Computed values

capture of a free electron by vapor-phase SiF2(NH2) with dissociation to SiF2⁻ + NH2 by CCSD(T)//ωB97X-D3(BJ) (remark: not checked against measurements) -> thermochemical threshold energy at 0 K 2.27 eV
Re at the coincidence interface of Mo(110) with β-Si3N4(0001), substituting for Mo 1.1 Å from the interface plane, one solute atom per 1.05 nm², matched at 15:2 surface cells, rotated by 19.5°, Si3N4 strained by 3.6% and 1.5% by DFT (r2SCAN) (remark: not checked against measurements; an idealized interface, with no sites tried inside the Si3N4) -> segregation energy from a substitutional site in bulk Mo (negative if bound) -0.18 eV